First-principles data

GeBrI, freestanding sheet, +1% equibiaxial in-plane strain | HSE06@PBE | calculated E_gap: 3.0 eV